Calculated properties

r2SCAN meta-GGA gives ScW2Mo (P4/nmm) a compression modulus of 153 GPa. r2SCAN meta-GGA predicts that the Mo₆CuCa₁₇O₃₅F(12̄0) surface (P1) has a surface energy per unit area of 0.87 J m-2. r2SCAN meta-GGA predicts that MoBiTlO₅ (P1̄) has a V/N of 18.9 Å³ per atom. r2SCAN meta-GGA predicts that Zr₂₀Sb₁₂N₃I (P3̄1m) has a computed E_gap of 0.00 eV. r²SCAN+rVV10 gives CaMgAsI (R-3m) an elastic shear modulus of 16 GPa and an elastic modulus (E) of 39 GPa. r2SCAN meta-GGA predicts that Ga₂CuAsS₂ (I4̄m2) has a V/N of 19.9 Å³ per atom. r2SCAN meta-GGA predicts that Sc₅As₄Te (Immm) has a ρ_calc of 5.04 g/cc, a formation energy with respect to competing phases of 31 meV per atom, a cohesive energy per atom of 4.94 eV atom⁻¹ and an electronic density of states at the Fermi level N(EF) of 0.21 per eV per atom. r2SCAN meta-GGA predicts that Nb₈Na₂₃O₃₂ (Cm) has a formation energy from the elements of -2.41 eV atom⁻¹. r2SCAN meta-GGA gives Hf₂CS₂ (P3̄m1) a compression modulus of 44 GPa. DFT (PBEsol) predicts that the (10-10) surface of Pd6In2B (P63mc) has an E_vac − EF of 4.44 eV. r²SCAN+U predicts that FeSrSi₄O₁₀ (P4/ncc) has a formation energy from the elements of -2.99 eV atom⁻¹. r2SCAN meta-GGA gives Al₂PdBa₂Si₃S₁₂ (I4/mcm) an elastic shear modulus of 12 GPa and an elastic modulus (E) of 32 GPa.